Q: What does r2SCAN meta-GGA give for an O atom (neighbours Ga at 1.85 Å (which has 3 O), Ga at 1.88 Å (4 O), In at 2.27 Å (5 O); 2.92 Å from the defect) at an O vacancy (charge +1; the missing O was bonded to 2 Ga and 1 Zn; nearest metals Ga at 1.7 Å, Ga at 1.9 Å, Zn at 2.3 Å, Ga at 3.6 Å and In at 3.8 Å) in amorphous InGaZnO4 with a low mass density of 4.75 g cm⁻³ (remark: not checked against measurements; a learned potential made the glass; this form is never the stable one in HSE06)?
A: The ¹⁷O isotropic hyperfine coupling constant is -46.7 MHz, the smallest-magnitude principal component of the oxygen-17 hyperfine interaction is -36.1 MHz, the principal ¹⁷O HFCC (middle in magnitude) is -36.4 MHz and the largest-magnitude ¹⁷O A-tensor principal component is -67.6 MHz.